MgAg₂SiSSe₃ (Cm, #8), (010) slab, t_film = 16.2 Å / PBEsol / electron affinity: 4.4 eV
dimolybdenum carbide (Pnnm, #58) / N12 / calculated band gap: 0.0 eV [observed: Mo2C (phase not stated): band gap = 0 eV (a metal, no gap)]
SrAuAg₂ (R3m, #160), substitutional Pd on the Ag site (10-fold site), 1 in every 16 substituted / PBEsol / substitution energy: -0.3 eV
WPt2 (Immm), (010) surface, 3.9 Å film / r²SCAN / surface energy: 2.8 J/m²
Ba₅Zn₄Ga (P4/mmm, #123), (110) slab, t_film = 11.3 Å / HSE06 / calculated band gap: 0.0 eV
tungsten digermanide (P6₂22, #180) / PET-OMAD-S (machine-learned potential) / formation energy: 0.0 eV per atom
molybdenum diphosphide (Cmc2₁, #36), (100) slab, t_film = 9.4 Å / r²SCAN / density of states within about 0.2 eV of the Fermi level: 0.599 states/eV per atom
aluminum sulfide (Cmc2₁, #36) / optB88-vdW / hole mass (harmonic mean over directions): 0.930 m_e
V₃Mo₂ (R3̄m, #166), (112̄0) slab, t_film = 6.3 Å / r²SCAN / work function: 4.8 eV
GaAlSe2, sheet / rSCAN (remark: doubtful) / ionization potential: 5.7 eV
MoWNi₆Ga₄ (I4/mmm, #139) / TM / calculated band gap: 0.0 eV
TaRu₂Ge (I4/mmm, #139), (100) slab, t_film = 4.1 Å / HSE06 / calculated band gap: 0.0 eV